DFT results

cubic LiRb2SbCl6 in Fm-3m, no. 225, gap: G0W0, wavelength: 589, thickness: 500; G0W0 from r2SCAN; theoretical G₀W₀ quasiparticle gap to which the spectrum is aligned 5.04 eV